1. gaseous Cr(CO)4(SMe2)⁺, doublet, cation of: tetracarbonyl(dimethyl sulfide)chromium: ωB97X-D3(BJ) (remark: a ground state's spin is unsure) θ_max(C–Cr–S) 170 °
2. pseudomorphic Si0.5Ge0.5/Si(001), Ge atom (bonded to 1 Si at 2.41 Å and 2 Ge at 2.46 to 2.53 Å; 2.0 Å from the defect's centre; 4.8 Å into the Si0.5Ge0.5 from the interface) at a Ge vacancy (charge -1; spin moment 1 μB; 3.5 Å into the Si0.5Ge0.5 from the interface) in a stack: HSE06 ΔSCF (remark: atoms' shifts narrowly missed their lab check; one small model of the interface; the mean of any spin-split line) XPS binding-energy shift of Ge 2p from the same atom's defect-free value -0.75 eV
3. fluorine-passivated α-Al2O3(0001) with 15.3 fluorine atoms per nm², reaction Al(SCH3)* + 2 F* → Al vacancy + AlF2(SCH3)(g) at a top Al atom (originally bonded to 3 O and 3 F), A = 1.37 nm² per surface cell: r2SCAN+rVV10 (remark: not checked against measurements) E_des of the etch product 3.90 eV
4. initially bare MgO(100), after replacing 5.7 O per nm² by 2 Br each, reaction O(surface) + Br2(g) → 2 Br(surface) + 1/2 O2(g), 1.41 nm² cell: r2SCAN+rVV10 (remark: not checked against measurements; a rebuilt layer, which a real surface needn't reach) avg. reaction energy, zero to current coverage 0.52 eV
5. amorphous indium-zinc oxide (1:5 In:Zn), Zn atom (bonded to 5 O at 1.97 to 2.33 Å), pristine structure from quench run 3: DFT-r2SCAN (remark: such values missed their lab check; a learned potential made the glass) QCC C_Q for Zn-67 32.4 MHz, η (EFG) 0.31
6. clean InAs(111)B(2×2) slab, reaction SiH4(g) → SiH3* + H* (dissociative adsorption) at two atoms of one trimer (bare As and bare As), lateral cell area of 1.92 nm²: HSE06-D3(BJ)//r2SCAN+rVV10 (remark: r2SCAN+rVV10 missed its lab check on barriers) transition-state energy relative to the adsorbed state 1.99 eV, ETS − E(separated reactants) 1.56 eV, overall energy barrier (largest rise from any state to a later one) 1.99 eV
7. an extra V atom in amorphous Cu50Zr50, relaxed from the largest voids, mean over sites: PBEsol on r2SCAN geometries (remark: the same calculation in r2SCAN missed its lab check; a learned potential made the glass; single hops understate the barrier to diffusion) energy barrier of the most facile single hop 0.65 eV
8. amorphous In-Ga-Zn oxide (In:Ga:Zn = 2:1:1), In atom (neighbours O at 2.03, 2.13, 2.14, 2.17 and 2.23 Å; nearest metal Ga at 3.10 Å; 4.31 Å from the defect) at an O vacancy with one H 3.2 Å away (charge 0; as H on metal; the missing O was bonded to 2 Ga and 1 Zn; the metals nearest to the vacant site are Ga at 1.8 Å, In at 1.9 Å, Zn at 1.9 Å, Ga at 3.2 Å and Ga at 3.3 Å): HSE06 on r2SCAN geometries (remark: a learned potential made the glass; this form is never the stable one in HSE06) site-projected s spin magnetisation (PAW sphere) 0.002 electrons, p-electron spin moment of the atom within its PAW sphere 0.001 electrons, d spin density integrated over the atom's PAW sphere 0.000 electrons
9. Si0.5Ge0.5(100)-(2×1), with one H on each dimer atom, reaction Si-H* + Sn(NMe2)4 → Si-Sn(NMe2)3* + HNMe2 (ligand exchange on a hydrogen-ended surface), 1.22 nm² cell: r2SCAN+rVV10 (remark: not checked against measurements; includes a rearrangement after desorption; one random arrangement of the alloy) E_des of the gaseous product -0.05 eV
10. clean Rh(111), ordered monolayer of the alcohol C10H5F17O (R-OH → RO* + ½ H2, R = 1H,1H,2H,2H-perfluorodecyl), molecular coverage 2.3 nm⁻², 1 per periodic cell: r2SCAN+rVV10 on rev-vdW-DF2 geometries (remark: this kind of calculation missed its lab check; such changes were mostly too negative) work function change upon coating -0.02 eV
11. bixbyite In2O3 (Ia-3), Mo on In's site next to interstitial H, on the In site with 6 O neighbours at a mean 2.19 Å, net spin 1 μB at charge +3 and 2 μB at charge +2: DD-r2SCAN (remark: a lower electronic state was found; the pair isn't bound at some charges; such barriers missed their lab check, and real ones can be far lower) nonradiative electron capture barrier in the Marcus approximation, charge state +3 before capture 0.00 eV
12. oxidation of the Si–H bond in the silicon cluster model Si(SiH3)3–H by aqueous HOCl, 3 additional explicit water molecules, 1 M etchant, single-step oxidation: LC-ωPBE-D3(BJ)/SMD//B3LYP-D4 (remark: this method missed its lab check) Gibbs energy of the transition state relative to the separated reactants (Si-O forms, H-O forms, Si-H breaks, O-Cl breaks and H transfer, 25 °C) 163.5 kJ/mol
13. O interstitial near the o-HfO2(100)/a-SiO2 interface, distance to interface 1 = 4.8 Å, in a-SiO2, CN(Si) = 2 at q = 0, CN(Si) = 2 at q = -2: DFT-r2SCAN (remark: one site in one model; a metastable level in HSE06; the defect moves or rebonds away from this site; its depth differs with its charge; the same calculation in HSE06 missed its lab check) CTL (0/-1) relative to the o-HfO2 VBM 2.20 eV, CTL (-1/-2) relative to the o-HfO2 VBM 1.76 eV
14. the reactant complex of the gas-phase reaction Ru(dmpd)2 + Si(OH)(NH2)3 → Ru(OSi(NH2)3)(dmpd) + Hdmpd, singlet; second reactant: a molecular model of a silanol on nitride; surface modeled: silicon nitride; Hdmpd: 2,4-dimethyl-1,3-pentadiene, dmpd: 2,4-dimethylpentadienyl: ωB97X-D3(BJ) relative entropy at 298 K and 1 bar (vs. separated reactants) -180.7 J/(mol K), Hirshfeld charge of the first reactant fragment 0.04 e
15. β-phase Ga2O3 (C2/m) doped on Ga sites to Nb/(Nb + Ga) = 1.67 at.% (6.3×10²⁰ Nb atoms/cm³), r2SCAN cell dimensions of the dopant-free crystal, periodic neutral dopants on 6-coordinate sites with O ligands, local point group m, spin-orbit effects excluded: LAK on r2SCAN geometries (remark: not checked against measurements; dopant states pin the Fermi level, so the carrier count is an estimate) mean energy of the minority-spin Nb d level in the conduction band above the valence band edge 5.07 eV, lower edge of the minority-spin Nb d resonance in the conduction band relative to the valence band maximum 4.87 eV, top of the minority-spin Nb d level in the conduction band above the valence band edge 5.39 eV, filling fraction of the minority-spin Nb d level resonant with the conduction band 0.0 %, Nb character of the minority-spin Nb d resonance in the conduction band 66 %
16. Sn_4 cluster on uncovered β-Si3N4(0001), best structure from the search, no reaction with the substrate: DFT-PBEsol (remark: the same calculation in r2SCAN+rVV10 missed its lab check; the surface is metastable, as it has a lower form) energy gain per atom on clustering of isolated adatoms (positive if clustering is favorable) 0.37 eV, dissociation energy for loss of one atom as an isolated adatom 0.33 eV, energy to split into supported clusters of 2 and 2 atoms 0.58 eV
17. inward migration of H at the (111) surface of ferromagnetic Ni, most weakly bound H of a 14.7 atoms/nm² adlayer (7 per cell), others left on the surface, from its most stable surface site to the most stable site up to 2.15 Å deep, no tunneling: RPBE + harmonic transition-state theory on rescaled rev-vdW-DF2 geometries and vibrations (remark: not checked against measurements; the saddle leads to a state with another adatom moved) decadic logarithm of the 200 °C rate coefficient in s⁻¹ 6.0, decadic logarithm of the 300 °C rate coefficient in s⁻¹ 7.3, decadic logarithm of the 400 °C rate coefficient in s⁻¹ 8.2
18. a 2-atom W cluster on hydroxylated monoclinic HfO2(-111), with 2.3 terminal OH and 2.3 bridging OH per nm²: r2SCAN+rVV10 (remark: this method missed its lab check; reactions weren't searched for, so a lower one may exist) relative energy of the surface-bond-cleaving geometry versus the lowest-lying intact geometry -0.26 eV
19. amorphous In-Ga-Zn-O (In:Ga:Zn = 1:3:6), Ga atom (bonded to 4 O at 1.82 to 1.88 Å), pristine structure from quench run 8: DFT-r2SCAN (remark: such values missed their lab check; a learned potential made the glass) ⁷¹Ga quadrupole coupling constant (C_Q) 6.4 MHz, η (EFG) 0.81
20. beta-Ga2O3 (C2/m), Li on Ga's site next to Si on Ga's site, charge 0, spin 1/2, on the Ga site with 4 O at a mean 1.84 Å and the Ga site with 4 O at a mean 1.84 Å, about C1 symmetry, nucleus: Ga with 4 O at 1.83 to 1.87 Å, 3.34 Å from the atom with the most spin: DFT-HSE06 e²qQ/h for ⁶⁹Ga 16.4 MHz, quadrupole asymmetry parameter 0.85, net spin within the atom's Voronoi cell -0.002 electrons, l = 0 projected spin population in the atom's PAW sphere -0.001 electrons, atomic p spin population ρp (PAW sphere) -0.001 electrons, d-projected spin magnetization within the atom's PAW sphere 0.001 electrons
21. amorphous In-Ga-Zn-O (In:Ga:Zn = 3:2:1), O atom (bonded to 2 In and 1 Ga; 3.63 Å from the defect) at an O vacancy (charge +2; the missing O was bonded to 4 In; nearest metals In at 2.2 Å, In at 2.4 Å, In at 2.5 Å, In at 2.5 Å and In at 3.0 Å): LAK on r2SCAN geometries (remark: such values missed their lab check; a learned potential made the glass; the sign means little, as η is near 1) oxygen-17 quadrupolar coupling C_Q 5.01 MHz
22. gas-phase reaction WO(NH2)2Cl2 + NH3 → WO(NH2)3Cl + HCl: ωB97M-V//ωB97X-D3(BJ) (remark: this method missed its lab check on transition metals' reaction enthalpies) enthalpy of reaction at 298 K 24.1 kJ/mol, ΔrG(100 °C, 1 bar) 29.2 kJ/mol, ΔrG(200 °C, 1 bar) 30.0 kJ/mol, ΔrG(300 °C, 1 bar) 30.6 kJ/mol, ΔrG(400 °C, 1 bar) 30.9 kJ/mol
23. MoCl5* → MoCl4* + Cl* on Mo(321) precovered with 16.2 B/nm², lateral cell area: 1.11 nm²: r2SCAN+rVV10//rev-vdW-DF2 (remark: the same calculation in rev-vdW-DF2 missed its lab check on clean surfaces' barriers; the search may have missed a lower arrangement of the layer; the clean surface was searched harder than the layer; the clean surface's value is doubtful) coverage-induced shift of the transition-state energy from its clean-surface value, both relative to the gas phase 3.56 eV
24. HfN (Fm-3m), Ar trapped at a vacancy of N, Ar next to 6 Hf and 12 N: PBEsol on rescaled r2SCAN geometries (remark: not checked against measurements; the small cell strains the interstitial, raising its energy) binding energy of interstitial argon to the vacancy excluding ZPE (positive for attraction) 4.31 eV, vacancy trap binding energy for the argon interstitial (attraction positive, r2SCAN ZPVE included) 4.33 eV
25. SiH2Cl adsorbed on Si-terminated CoSi2(111) precovered with 3.4 ethylcyclopentadienyl (EtCp) per nm², lateral cell area: 1.49 nm²: r2SCAN+rVV10//rev-vdW-DF2 (remark: the same calculation in rev-vdW-DF2 missed its lab check on clean surfaces; the layer has a lower arrangement that the search missed; the clean surface's cell may differ in width) weakening of adsorption relative to the clean surface (positive if weaker) 0.86 eV
26. GaAlAs2 (P-4m2) with S on 3.12% of the As sites (6.8×10²⁰ cm⁻³), ordered alloy, periodic array of neutral dopants, at the undoped r2SCAN lattice, no spin-orbit coupling: DFT-r2SCAN (remark: the same calculation in HSE06 missed its lab check; the sampled k-points may miss some valleys) absorption-edge blueshift for the pristine host with as many added electrons and a uniform compensating background 0.365 eV, optical effective mass of the undoped host with the same number of electrons added in a jellium background 0.329 mₑ, intraband plasma frequency of the pure host at equal electron doping with a homogeneous neutralizing background 1.69 eV
27. ZnO, substitutional Tc on the Zn site, charge +1, spin 2, about Cs symmetry, nucleus: O with 3 Zn at 1.95 to 2.03 Å and 1 Tc at 2.05 Å, 2.05 Å from the atom with the most spin, mean of 2 alike: DFT-HSE06 ¹⁷O principal hyperfine coupling constant (smallest in magnitude) -6.21 MHz, intermediate-magnitude principal value of the ¹⁷O hyperfine tensor -8.64 MHz, ¹⁷O A-tensor eigenvalue of largest magnitude -10.9 MHz, core correction A1c to the ¹⁷O Fermi-contact hyperfine coupling 3.67 MHz
28. GaN(0001) with 75 % Cl coverage relative to top-layer Ga, ligand transfer Cl* + HCOOH → HCOO* + HCl, which hands HCOO to a top Ga atom (originally bonded to 3 N and 2 Cl), A = 1.05 nm² per surface cell: r2SCAN+rVV10 (remark: other bonds change too; the polar slab has an unscreened field; the product has a lower form) ZPE(separated products) − ZPE(separated reactants) -0.13 eV
29. hexagonal La2O3, (N_{O} + N_{O}) complex, charge +2, spin 1, on the O site with 6 La at a mean 2.73 Å and the O site with 4 La at a mean 2.39 Å, about Cs symmetry, nucleus: N with 1 N at 1.26 Å and 3 La at 2.46 to 2.61 Å, part of the defect, 1.26 Å from the atom with the most spin: PBEsol on HSE06 geometries (remark: the sign means little, as η is near 1) e²Qq/h (¹⁴N) -0.49 MHz
30. surface reaction SiH4* → SiH3* + H* on silicon-terminated NbSi2(10-12) precovered with 7.8 CH3O/nm², lateral cell area: 1.53 nm²: harmonic transition-state theory on RPBE//rev-vdW-DF2 (remark: the surface itself rearranges; the layer rearranges into a higher form than its reference, and a lower one may exist; no saddle was found on the path) log₁₀(k_−1/s⁻¹), reverse step, per site with θ = 1 for each reacting adsorbate, T = 300 °C 9.4, base-10 logarithm of the reaction probability per incident gas molecule at 300 °C, if not blocked by the layer -15.4
31. CdTe, Ta_{Cd} defect, net magnetization 1 μB (q = +2), 2 μB (q = +1): DFT-HSE06 (remark: such values missed their lab check) emission FWHM at 0 K for electron capture in charge state +2 0.15 eV, emission linewidth at 0 K for hole capture by the +1 charge state 0.14 eV
32. AlN, (S_{N} + Vac_{Al}) complex, charge 0, spin 1, about Cs symmetry, nucleus: N with 3 Al at 1.88 to 1.89 Å, with the most spin, mean of 2 alike: DFT-HSE06 atomic p spin population ρp (PAW sphere) 0.519 electrons